DFT results

rhombohedral Ca3Co2O5 in R-3m was studied in r2SCAN+U (remark: the magnetic order is undecided), where its total magnetic moment per atom equals 0.00 μB/atom. Within r2SCAN+U, triclinic NaTlRhMo2O3(PO4)3 in P1 is found to have a total magnetic moment per atom of 0.00 μB/atom. triclinic Ni2CrGeO6 in P1 was studied in r2SCAN+U, where its total magnetic moment per atom equals 0.00 μB/atom. Within r2SCAN, monoclinic Cs2Ag2ZnBi2 in C2/m is found to have a total magnetic moment per atom of 0.00 μB/atom. Within r2SCAN+rVV10, monoclinic AgSiTe2 in Pc is found to have a total magnetic moment per atom of 0.00 μB/atom. orthorhombic TiGe3 in Cmcm was studied in r2SCAN, where its total magnetic moment per atom equals 0.00 μB/atom. Within r2SCAN+rVV10, La4NiSb5 in P63/mmc (remark: the magnetic order is undecided) is found to have a total magnetic moment per atom of 0.08 μB/atom. trigonal CaPd5C3 in P-3 was studied in r2SCAN (remark: the magnetic order is undecided), where its total magnetic moment per atom equals 0.04 μB/atom.